optB88-vdW predicts that the (100) surface of tetragonal ordered In₀.₂₅Ga₀.₇₅ in I4/mmm (4.1 Å thick) (remark: doubtful: it includes the strain energy of another functional's geometry) has a surface formation energy of 0.6 J m⁻².
GGA-PBEsol predicts that the (100) surface of orthorhombic RbCuO₂ in Cmcm (9.7 Å thick) has a surface formation energy of 0.2 J m⁻².